{"compound": "magnesium segregated at the Cu(111)∥C-terminated 3C-SiC(-1-1-1) coincidence interface", "system": "substituting on the most open Cu site, one solute atom per 0.72 nm², matched at 13:9 surface cells, rotated by 13.9°, SiC strained by -1.4% and -1.4%", "method": "r2SCAN", "remark": "not checked against measurements; an idealized interface, with no sites tried inside the SiC", "E_seg relative to a substitutional site in bulk Cu (negative if bound) [eV]": -0.04}
{"compound": "paratellurite (TeO2)", "system": "Pd_Te defect", "method": "r2SCAN", "remark": "this charge state isn't settled", "Bader charge of the Pd atom in charge state -3 [e]": 0.63, "Bader charge of the Pd atom in charge state -4 [e]": 0.27}
{"compound": "silver at the Σ3 (112)[1-10] symmetric tilt grain boundary in fcc iridium", "system": "most stable site, one solute atom per 0.72 nm²", "method": "r2SCAN", "d_min(Ag-Ir) at the Ag solute [Å]": 2.70, "net Bader charge of the Ag solute [e]": 0.21, "Voronoi atomic volume of segregated Ag [Å3]": 16.2}
{"compound": "amorphous In-Ga-Zn oxide (In:Ga:Zn = 5:1:6)", "system": "In atom (bonded to 5 O; 3.72 Å from the defect) at an O vacancy holding one H (charge +1; as H on metal; the missing O was bonded to 3 In and 1 Ga; nearest metals Ga at 1.7 Å, In at 2.4 Å, In at 2.4 Å, In at 2.8 Å and Zn at 3.5 Å)", "method": "r2SCAN", "remark": "not checked against measurements; a learned potential made the glass; without the cell's charged background, about 0.2 eV higher per unit of positive charge; with the core hole its sign may differ", "initial-state indium 1s core-electron binding energy minus its mean value in the film without defects [eV]": 0.11, "initial-state contribution to the In 1s binding energy shift, referenced to the same atom with no defect present [eV]": 0.00}
{"compound": "amorphous InZnO_x (In/Zn = 2/1)", "system": "O atom (bonded to 3 In; 3.11 Å from the defect) at interstitial H (charge -1; as H on metal; nearest metals Zn at 1.6 Å, Zn at 2.2 Å, Zn at 2.7 Å, In at 2.8 Å and Zn at 3.0 Å)", "method": "LAK on r2SCAN geometries", "remark": "such values missed their lab check; a learned potential made the glass; usually not the lowest form at this charge; includes a lasting rearrangement of the glass", "¹⁷O quadrupole coupling C_Q (eQV_zz/h) [MHz]": 4.41}
{"compound": "gaseous IrH(CH3)Cl3", "method": "PW6B95-D3(BJ)//ωB97X-D3(BJ)", "remark": "a species has a lower, rearranged form; strong spin-orbit coupling is left out", "S–T gap (E_triplet − E_singlet) [kJ mol⁻¹]": 14.2}
{"compound": "hydrogen interstitial near the heterointerface of an amorphous Y2O3 film on amorphous SiO2", "system": "1.3 Å into the amorphous SiO2 from interface 1, bonded to 1 O at charge +1, bonded to 1 Si at charge -1", "method": "HISS", "remark": "one site in one model; one charge is only metastable; the same calculation in HSE06 missed its lab check", "E(+1/0) − E_V, with E_V of amorphous Y2O3 [eV]": 6.07}
{"compound": "C on O's site with added H near the interface of amorphous SiO2 on amorphous InGaZnO4 (model 2)", "system": "3.4 Å into the amorphous InGaZnO4 from interface 2", "method": "HISS", "remark": "one site in one model; the glass itself may hold the carrier; the passivant doesn't stay bonded at the defect; includes a wider rearrangement of the stack; an unsure charge correction; the same calculation in HSE06 missed its lab check", "E(+7/-1) − E_V, with E_V of amorphous InGaZnO4 [eV]": 2.99}
{"compound": "a-InGaZnO (In:Ga:Zn = 10:1:1) with one O atom replaced by Cl", "system": "at an O site originally bonded to Ga at 1.86 Å, Ga at 1.87 Å, Zn at 1.97 Å", "method": "DD-PBE0", "remark": "a learned potential made the glass; not checked against measurements; one site in one model", "reaction energy E_r for occupying the vacant O site from ½Cl2 (charge state going from 0 to +1, electron chemical potential at the CBM, negative if downhill) [eV]": -3.00, "reaction energy E_r for occupying the vacant O site from ½Cl2 (charge state going from +2 to +1, electron chemical potential at the CBM, negative if downhill) [eV]": -1.68}
{"compound": "dissociation of adsorbed (CH3)2NNH2 into adsorbed N(CH3)2 and adsorbed NH2 on Ru(0001) bearing 1.9 1,3-cyclohexadiene molecules per nm²", "system": "1.59 nm² cell, chd: 1,3-cyclohexadiene", "method": "r2SCAN+rVV10//rev-vdW-DF2", "remark": "the same calculation in rev-vdW-DF2 missed its lab check on clean surfaces' barriers", "E_a from the adsorbed reactant [eV]": 0.41}
{"compound": "wurtzite GaN", "space_group": "P63mc", "system": "Ca on Ga's site next to Cd on Ga's site, charge +1, spin 3/2, about C1 symmetry, nucleus: Ga with 4 N at 1.91 to 1.94 Å, 5.45 Å from the atom with the most spin", "method": "HSE06", "remark": "a state with opposed spins is lower; the ground state is unsure; the isotropic part lacks core polarization", "⁶⁹Ga principal hyperfine coupling constant (smallest in magnitude) [MHz]": -31.0, "⁶⁹Ga principal hyperfine coupling constant (second largest in magnitude) [MHz]": -31.6, "largest-magnitude principal value of the ⁶⁹Ga hyperfine tensor [MHz]": -32.5}
{"compound": "polar orthorhombic Hf0.5Zr0.5O2 with Ti substituting for 12.5% of the cations", "system": "(111) film at +2% biaxial strain, one quasi-random Hf14Zr14Ti4O64 cell, uniform polarization reversal with the polar and spacer layers swapping roles", "method": "r2SCAN+rVV10", "remark": "this method missed its lab check; real films switch at far lower fields", "E_c (intrinsic, max. path slope, forward) [MV/cm]": 8.3, "intrinsic coercive field from the maximum slope of the switching path, backward [MV/cm]": 8.8}
{"compound": "oxidative addition reaction NiCl2 + HBr → NiHBrCl2 in the gas phase", "method": "ωB97M-V on a saddle from the learned potential OrbMol-v2", "remark": "not checked against measurements; DFT didn't confirm this saddle", "relative electronic energy of the TS, triplet path, referenced to infinitely separated reactants [kJ mol⁻¹]": 224.6}
{"compound": "bare Rh(111) slab", "system": "surface Rh atom (bonded to 9 Rh, and to C of the adsorbate; 0.2 Å above the adsorbate-free surface's top heavy atom; one of 3 alike) beside intact adsorbed Co(CO)3(NO), coverage 1.01 per nm²", "method": "PBEsol ΔSCF on r2SCAN+rVV10 geometries", "remark": "its lab check passed, but had no case like this; at best metastable, as a reacted form is lower", "Rh 3d5/2 binding energy (referenced to the Fermi level, calibrated to one measured line) [eV]": 307.38, "XPS chemical shift of Rh 3d5/2 from the substrate component [eV]": 0.16}
{"compound": "surface step CH3OH* + Cl* → CH3O* + HCl* on an Mo(110) slab carrying 8.9 preadsorbed Cl atoms per nm²", "system": "1.12 nm² cell", "method": "r2SCAN+rVV10//rev-vdW-DF2", "remark": "the same calculation in rev-vdW-DF2 missed its lab check on clean surfaces' barriers; the layer rearranges into a higher form than its reference, and a lower one may exist; the saddle has no imaginary mode on a rigid slab", "transition-state energy relative to the separately adsorbed products [eV]": 0.83}
{"compound": "elementary step Ta(CH3O)5(NH2)* → Ta(CH3O)5(NH)* + H* on the N-terminated (10-11) surface of ε-phase TaN", "method": "rev-vdW-DF2", "stretched N-H bond length in the TS geometry (bond breaking) [Å]": 1.35, "ν_imag of the transition state (magnitude, slab frozen) [cm-1]": 1409, "net Bader charge on the adsorbate in the activated complex [e]": -1.01, "zero-point vibrational energy correction to the forward reaction barrier [eV]": -0.17}
{"compound": "amorphous GaZnO_x (Ga/Zn = 1/5)", "system": "Zn atom (with a share of the trapped electrons; neighbours O at 1.89 and 1.93 Å; nearest metal Ga at 2.45 Å; 1.57 Å from the defect) at an O vacancy (charge 0; the missing O was bonded to 1 Ga and 2 Zn; nearest metals Zn at 1.6 Å, Zn at 1.6 Å, Ga at 1.6 Å, Zn at 3.2 Å and Zn at 3.4 Å)", "method": "r2SCAN", "remark": "such values missed their lab check; a learned potential made the glass", "⁶⁷Zn quadrupolar coupling constant C_Q [MHz]": 35.3, "asymmetry parameter η of the electric field gradient tensor": 0.33}
{"compound": "m-HfO2(-111) surface without adsorbates", "system": "band of the antisymmetric C-H stretch of CH3 bonded to Si (5 modes per cell) at the reacting site after the step SiMe3Cl → SiMe3* + Cl*, 1.3 nm² cell", "method": "r2SCAN+rVV10", "remark": "such values missed their lab check in r2SCAN+rVV10; the product may have lower forms", "position of the band's lowest-lying mode in the harmonic approximation [cm-1]": 3078, "harmonic frequency ω of the band's highest-frequency mode [cm-1]": 3112, "harmonic wavenumber ν̃ probed by a surface-normal electric field [cm-1]": 3086, "harmonic vibrational frequency (E ∥ surface) [cm-1]": 3093}
{"compound": "ZrSi2", "space_group": "Cmcm", "system": "Mg on Si's site, the lowest of the inequivalent sites", "method": "PBEsol on r2SCAN geometries", "remark": "not checked against measurements", "dissolution energy of Mg with elemental bulk Mg and Si as reference states [eV]": 0.77}
{"compound": "H-terminated diamond(100)-(2×1), one H per dimer atom", "system": "etch step (*C)2(*CH)CH + HCl(g) → (*C)2(*CH)CCl + H2(g) (HCl replacing H), 1.01 nm² cell", "method": "transition-state theory on rev-vdW-DF2//r2SCAN+rVV10", "remark": "r2SCAN+rVV10 missed its lab check on barriers", "base-10 logarithm of the reaction rate in s⁻¹ per unoccupied site, starting from the gaseous reactant at 1 Torr and 25 °C": -42.8, "base-10 logarithm of the reaction rate in s⁻¹ per unoccupied site, starting from the gaseous reactant at 1 Torr and 250 °C": -22.5, "base-10 logarithm of the reaction rate in s⁻¹ per unoccupied site, starting from the gaseous reactant at 1 Torr and 600 °C": -11.4, "log10 of the forward rate constant (s⁻¹) at 25 °C, starting from the adsorbed reactant": -36.4}
{"compound": "amorphous GaZnO_x (Ga/Zn = 1/1)", "system": "Zn atom (neighbours O at 1.93, 1.97, 2.23 and 2.35 Å; H at 1.66 Å; nearest metal Ga at 2.76 Å; 1.66 Å from the defect) at interstitial H (charge -1; as H on metal; nearest metals Zn at 1.7 Å, Ga at 1.8 Å, Zn at 2.6 Å, Ga at 2.7 Å and Zn at 2.7 Å)", "method": "r2SCAN ΔSCF", "remark": "not checked against measurements; a learned potential made the glass; usually not the lowest form at this charge; without the cell's charged background, about 0.2 eV higher per unit of positive charge", "Zn 2p binding energy relative to the average for zinc in the defect-free film [eV]": -0.11}
{"compound": "(100) facet of LiF", "system": "ligand transfer F* + SiCl(CH3)3 → Cl* + SiF(CH3)3, which hands Cl to a top Li atom (originally bonded to 5 F), 1.18 nm² cell", "method": "RPBE//r2SCAN+rVV10", "remark": "r2SCAN+rVV10 missed its lab check on barriers", "energy barrier from the adsorbed state [eV]": 1.60, "energy of the transition state relative to the isolated reactants [eV]": 1.85, "backward barrier from the adsorbed product state [eV]": 0.74}
{"compound": "amorphous GaZnO_x (Ga/Zn = 1/2)", "system": "O atom (bonded to 2 Ga and 1 Zn; to 2 Ga and 2 Zn without the defect; 2.67 Å from the defect) at interstitial H (charge +1; as a hydroxyl; nearest metals Zn at 2.3 Å, Zn at 2.4 Å, Ga at 2.5 Å, Zn at 2.5 Å and Zn at 2.5 Å)", "method": "r2SCAN", "remark": "such values missed their lab check; a learned potential made the glass", "¹⁷O quadrupole coupling C_Q (eQV_zz/h) [MHz]": 4.81, "asymmetry parameter η of the electric field gradient tensor": 0.28}
{"compound": "cubic Y2O3", "space_group": "Ia-3", "system": "Va_O–Si_Y pair, charge +3, on the Y site with 6 O at 2.25 to 2.33 Å, atom: O with 1 Si at 1.67 Å and 3 Y at 2.37 to 2.94 Å, 1.7 Å from the defect", "method": "PBEsol ΔSCF on r2SCAN geometries", "remark": "such values missed their lab check", "O 1s core-level binding energy shift from the defect-free crystal [eV]": 1.61}
{"compound": "polar orthorhombic (Pca21) Hf0.5Zr0.5O2 with Be on 3.12% of the cation sites and compensating vacancies on 1.56% of the O sites", "system": "(111) film at +2% biaxial strain, one quasi-random Zr16Hf15BeO63 cell, uniform polarization reversal with oxygen crossing the cation planes, through Pbcm", "method": "HSE06 on r2SCAN+rVV10 geometries", "theoretical energy gap (at the transition state) [eV]": 5.08}
{"compound": "substitutional Si on the C site near the interface of SiO2 on the polar faces of 4H-SiC, model 3", "system": "3.0 Å into the 4H-SiC from interface 2, the C face, (000-1), of 4H-SiC against SiO2, at a site bonded to 4 Si", "method": "TASK", "remark": "one site in one model; shallow levels aren't counted", "most stable defect charge state at the valence-band edge of 4H-SiC [e]": 1, "stable charge q for a Fermi energy at the 4H-SiC conduction-band edge [e]": 0.00}
{"compound": "one H atom captured in an O vacancy in a-InSnZnO_x (In:Sn:Zn = 3:1:2)", "system": "charge -1, with H bonded to Zn at 1.71 Å, In at 1.89 Å, and 2.54 Å from the nearest O", "method": "r2SCAN", "remark": "a learned potential made the glass; this method's wavenumbers just missed their lab check", "maximum harmonic vibrational wavenumber of H [cm-1]": 1501, "net atomic charge of H from Bader analysis [e]": -0.46}
{"compound": "the second intermediate in the aqueous cleavage of the Ge-Ge bond of Ge(OH)3-GeH3 (a cluster model of germanium) by HF2⁻", "system": "3 further explicit waters, etchant at 1 mol/L, associative path; at this point: with the bond broken and a new group on the center", "method": "B3LYP-D4/C-PCM", "angle between the newly formed bond and the leaving-group bond [degrees]": 152}
{"compound": "α-cristobalite SiO2(101) surface with 4.9 single silanol groups per nm²", "system": "band of the Si-Cl stretch of Cl bonded to Si (one mode per cell) at the reacting site after the step O-H* + SiMe3Cl → O-SiMe2Cl* + CH4, 1.6 nm² cell", "method": "PBEsol", "remark": "not checked against measurements; the product may have lower forms; less sure, as it couples to atoms that were held; rough, from few k-points", "IR band intensity per simulation cell (sum over both field directions parallel to the surface) [km/mol]": 61}
{"compound": "monoclinic (P21/c) ZrO2 with Mg on 6.25% of the cation sites and W on 6.25% of the cation sites", "system": "stress-free, one quasi-random Zr28Mg2W2O64 cell", "method": "LDA", "direction-averaged clamped-strain static permittivity": 20.3, "smallest principal value of ε_r^S (static)": 16.6, "intermediate principal static dielectric constant (strain-clamped)": 21.3, "ε_max^S (static, largest principal value)": 23.2}
{"compound": "amorphous mixed oxide of indium, gallium and zinc in the atomic proportions 1:2:1", "system": "In atom (bonded to 6 O at 2.08 to 2.34 Å), defect-free, quenched sample 6", "method": "HSE06 on r2SCAN geometries", "remark": "such values missed their lab check, which had only other elements; a learned potential made the glass", "C_Q(¹¹⁵In) [MHz]": 219}
{"compound": "F-covered monoclinic HfO2(-111), 18.3 F atoms/nm²", "system": "top Hf atom (originally bonded to 6 F; already out on the surface, 6.3 Å from its lattice site) carrying 3 CF3COO (the surface has 3 F fewer), in a rebuilt form of the surface, 1.31 nm² cell", "method": "r2SCAN+rVV10", "remark": "includes a rearrangement of the surface; the surface has many rebuilt forms, and lower ones may exist; the surface is metastable, as it has a lower form", "atomic charge of Hf from Bader analysis [e]": 2.88, "total Bader charge of the ligands [e]": -2.13, "Δz of the Hf atom (positive outward) [Å]": -0.39, "minimum Hf-surface bond length [Å]": 2.17, "number of bonds anchoring the hafnium atom to the surface that remain": 2}